First-principles data

formula  symmetry  case  method  ionization potential [eV]
(0 1 0) Na2UO3 surface  C2/m  film thickness 5.1 Å  HISS  2.74